First-principles data

PbGeCTe (R3m, rhombohedral) was studied in revTPSS (remark: doubtful: it includes the strain energy of another functional's geometry), where its formation energy equals 0.71 eV per atom. ZrTiGeSi$_3$ (C2, monoclinic) was studied in r2SCAN meta-GGA (remark: doubtful: it includes the strain energy of another functional's geometry), where its formation energy equals -0.46 eV per atom. Co$_2$PtNi (Pmmm, orthorhombic) was studied in DFT (PBEsol), where its formation energy equals -0.03 eV per atom. Within DFT (PBEsol), Pt3Hg (Pm-3m) (+1.6% biaxial strain in the (111) plane) is found to have a DOS near E$_F$ (about ±0.2 eV) of 0.970 states/eV per atom, a ⟨v$_F$⟩ of 3.899 10⁵ m/s, an energy relative to the unstrained structure of 4.606 meV/atom and an average in-plane stress (tensile positive) of 3.021 GPa. zinc-blende GaN (F-43m) (+2.4% biaxial strain in the (110) plane, other dimensions held) was studied in Tersoff (force field), where its energy relative to the unstrained structure equals 18.96 meV/atom and its average in-plane stress (tensile positive) equals 10.55 GPa. Within rVV10, SnPBr (P3m1) (on the lattice of SnAsBr) (remark: without LO-TO splitting) is found to have a top zone-centre optical mode of 269 1/cm. Within DFT (PBE), TlLi$_2$CuS$_2$ (P-6m2, hexagonal) is found to have a cell volume per atom of 19.2 A^3/atom. Y$_2$InN$_3$ (I4/mmm, tetragonal) was studied in DFT (PBEsol) (remark: doubtful), where its m$_e$* equals 0.25 m_e.